First-principles data

DFT-r2SCAN gives the recoil ejection of F from the surface of Si(110), with one H on each top Si atom, then modified (added HF: 1.6 per nm²) (kick along the outward normal to the F atom, which has 1 F-Si bond to the surface and is outermost, 1.25 nm² cell at 0 K) (remark: on a coarse k-mesh that may miss the band edges) a calculated energy gap of the slab prior to the recoil event of 2.13 eV.